Computed values

r2SCAN+rVV10 gives a single adsorbed nickel atom on (111)-oriented iridium strained 3% in biaxial tension a distance to the nearest Ir atom (at the easiest hop's saddle) of 2.34 Å, a height above the clean surface's outermost atom (at the easiest hop's saddle) of 1.77 Å, a Bader charge (at the easiest hop's saddle) of 0.34 e and a magnitude of its Hirshfeld spin moment (at the easiest hop's saddle) of 1.05 μB.